[DFT (r2SCAN)] TlCu₂Sc (Fm3̄m): net magnetic moment = 0.00 μB per atom
[DFT (r2SCAN)] Ir₂BaB₂ (Fddd): net magnetic moment = 0.00 μB per atom
[r2SCAN+rVV10] PdLiKAs₂ (Cmcm): net magnetic moment = 0.00 μB per atom
[DFT (r2SCAN)] AlRbF₄ (Amm2): net magnetic moment = 0.00 μB per atom